{"compound": "Ta-Pt-Be compound TaPt2Be", "space_group": "P4/mmm, tetragonal", "system": "(001) slab", "method": "r2SCAN", "specific surface energy [J/m²]": 2.09}
{"compound": "C11b HfPd2", "system": "(001) slab", "method": "r2SCAN", "specific surface energy [J/m²]": 1.70}